{"compound": "amorphous HfO2 with 6.7 OH per nm²", "system": "reaction O-H* + Hf(MeCp)2Me(OMe) → O-Hf(MeCp)2(OMe)* + CH4 (Hf(MeCp)2Me(OMe) = methoxo(methyl)bis(methylcyclopentadienyl)hafnium) at a full inhibitor layer of acetic acid (bound by AcOH + OH* → C2H3O2* + H2O; 6.7 per nm²), less one molecule per cell,, 1.19 nm² cell, gas at 10 Pa", "method": "transition-state theory on ωB97M-V//r2SCAN+rVV10", "remark": "not checked against measurements; a lower path may exist; a spectator ligand has slipped on or left its metal; a surface atom is drawn up, over an unknown barrier; an unconfirmed saddle; one patch of a glass that a learned potential made; with estimated vibrations", "log10 of the rate constant from the adsorbed state in s⁻¹ at 250 °C": -7.2}
{"compound": "adsorbed HCl on Si(111):H with every surface Si site bearing one H", "system": "not dissociated, surface concentration 0.87E14 cm-2", "method": "CCSD(T)-corrected RPA+rSE//r2SCAN+rVV10", "remark": "not checked against measurements", "E_ad (negative values indicate attraction to the surface) [eV]": -0.11}
{"compound": "low-cristobalite SiO2(101) carrying 4.9 single (Q³) SiOH groups per 100 Å²", "system": "reaction O-H* + SiH3(NMe2) → O-SiH3* + HNMe2 (first ligand exchange), A_cell = 1.63 nm²", "method": "RPBE//r2SCAN+rVV10", "remark": "not checked against measurements", "E_ads before reaction (negative = bound) [eV]": -0.15, "ΔE_rxn (separated reactants → separated products) [eV]": -0.56, "reaction energy at the best site found, after byproduct desorption and relative to the separated reactants [eV]": -0.52, "reaction energy ΔE_r before product desorption, referenced to the separated reactants [eV]": -0.41, "desorption energy of the gaseous byproduct [eV]": -0.14}
{"compound": "aqueous conversion of [Ca(HO2)(OH)(H2O)5] (distorted pentagonal bipyramidal, singlet, ligand bound by 1 OH, protonated at coordinated O) to [Ca(HO2)(OH)(H2O)6] (square antiprismatic, singlet, ligand bound by 1 O, protonated at O)", "system": "balanced by liquid water; ligand, in any protonation state: peroxide", "method": "LC-ωPBE-D3(BJ)/SMD//B3LYP-D4 with no outer waters", "remark": "not checked against measurements", "standard Gibbs energy change at 25 °C [kJ/mol]": 22.1}
{"compound": "Al at the bcc Mo Σ9 (221)[1-10] symmetric tilt GB", "system": "Mo-site substitution at the loosest site, GB area per solute 0.89 nm²", "method": "DFT (r2SCAN)", "remark": "this method missed its lab check", "segregation energy from substitutional solution in bulk molybdenum (negative when the solute is bound) [eV]": -0.19}
{"compound": "conversion of surface-bound RhF5 and AlH3F into surface-bound RhHF5 and AlH2F on Rh(111)", "method": "harmonic transition-state theory on RPBE//rev-vdW-DF2", "remark": "a much lower path may exist; only an estimate, as no saddle converged; further bonds break past the saddle", "200 °C forward rate constant per site at unit coverages, log10(k/s⁻¹)": -9.8, "300 °C forward rate constant per site at unit coverages, log10(k/s⁻¹)": -5.8, "400 °C forward rate constant per site at unit coverages, log10(k/s⁻¹)": -3.0}
{"compound": "SiBr4 adsorbed on Ru(0001), with a quarter layer of O in hcp hollows (2×2)", "system": "coverage 0.99 per nm², intact", "method": "r2SCAN+rVV10", "remark": "not checked against measurements; at best metastable, as a reacted form is lower in r2SCAN+rVV10", "E_ad (negative values indicate attraction to the surface) [eV]": -1.89}
{"compound": "a-In-Zn-O (cation ratio In:Zn = 1:3)", "system": "O atom (bonded to 1 In and 3 Zn; 3.45 Å from the defect) at interstitial H (charge -1; as H on metal; nearest metals Zn at 1.7 Å, Zn at 1.7 Å, Zn at 2.6 Å, In at 3.0 Å and Zn at 3.1 Å)", "method": "LAK on r2SCAN geometries", "remark": "such values missed their lab check; a learned potential made the glass; usually not the lowest form at this charge; includes a lasting rearrangement of the glass", "¹⁷O quadrupolar coupling constant C_Q [MHz]": -2.07}
{"compound": "amorphous InGaZnO4", "system": "Zn atom (bonded to 4 O; 3.13 Å from the defect) at an O vacancy (charge +2; the missing O was bonded to 2 In and 1 Zn; nearest metals Zn at 2.0 Å, In at 2.1 Å, In at 2.3 Å, Zn at 2.7 Å and Zn at 3.1 Å)", "method": "DFT (r2SCAN)", "remark": "not checked against measurements; a learned potential made the glass; without the cell's charged background, about 0.2 eV higher per unit of positive charge; with the core hole its sign may differ", "Zn 1s binding energy shift in the initial-state approximation, relative to the Zn mean in the pristine film [eV]": -0.30, "defect-induced initial-state shift in the Zn 1s binding energy of the same atom [eV]": 0.05}
{"compound": "C54 TiSi2", "space_group": "Fddd", "system": "with a the shortest axis and c the longest", "method": "DFT (r2SCAN)", "remark": "not checked against measurements", "Fermi surface area (both spin channels included) [Å⁻²]": 25.3, "v_F (Fermi-surface average) [×10⁵ m/s]": 7.01, "electronic density of states at the Fermi energy, N(E_F) [states/(eV atom)]": 0.356}
{"compound": "bare AlN(10-10) following hydrogen adsorption, 19.4 × 10¹⁴ cm⁻² H added", "system": "removal of one surface atom as NH3(g), 0.93 nm² slab cell", "method": "RPBE//r2SCAN+rVV10", "remark": "not checked against measurements; a rebuilt layer, which a real surface needn't reach; an upper bound", "energy required for removal at the least strongly held site found, any ligands being taken from the surface [eV]": 0.09}
{"compound": "clean Cu(111)", "system": "O atom (in O3Ru; bonded to Ru, and to 3 Cu of the surface; one of 2 alike) of the adsorbed product of the step RuO4 → RuO3* + O*, surface concentration Γ = 1.14 nm⁻²", "method": "r2SCAN ΔSCF on r2SCAN+rVV10 geometries", "remark": "its lab check passed, but had no case like this; the product may have lower forms", "BE(O 1s) relative to the Fermi edge with single-line experimental calibration [eV]": 529.66}
{"compound": "polar orthorhombic Hf0.5Zr0.5O2 (space group Pca2_1) with 6.25% of the cations replaced by La and 3.12% of the anions replaced by F", "system": "unstressed, one Hf15Zr15La2O62F2 special quasi-random structure, single-domain, long axis labelled 1, positive 3 along the polarization relative to the fluorite parent phase", "method": "r2SCAN+rVV10", "remark": "not checked against measurements", "piezoelectric stress constant e33 [C/m²]": -1.55, "piezoelectric stress constant e31 [C/m²]": -1.69, "piezoelectric stress constant e32 [C/m²]": -1.49, "piezoelectric stress constant e15 [C/m²]": -0.25, "piezoelectric stress constant e24 [C/m²]": 0.72}
{"compound": "O vacancy with added 2 H near the interface of amorphous SiO2 on amorphous InGaZnO4 (model 2)", "system": "distance from interface 1 into the amorphous SiO2: 1.7 Å", "method": "DFT (r2SCAN)", "remark": "one site in one model; includes a wider rearrangement of the stack; the passivant doesn't stay bonded at the defect; an unsure charge correction; its depth differs with its charge; not checked against measurements", "E_b relative to 2 free H atoms (positive if bound), E_F at the VBM of a-InGaZnO4 [eV]": 9.68, "binding energy of 2 H relative to free atoms (positive = bound), with the Fermi level at midgap of amorphous InGaZnO4 [eV]": 8.17}
{"compound": "process e⁻ + TeO2(OH)2 → TeO2(OH) + OH⁻ (dissociative attachment, gas phase)", "method": "PBE0-D3(BJ)//ωB97X-D3(BJ)", "remark": "not checked against measurements", "0 K thermochemical threshold energy [eV]": 1.01}
{"compound": "AlSb", "space_group": "F-43m", "system": "Cu on Al's site, charge -2", "method": "DFT (r2SCAN)", "radial distance R of the 4 nearest Sb atoms from Cu [Å]": 2.54, "Cu–Sb stretching force constant for the 4 nearest Sb neighbors [eV/Å²]": 3.8}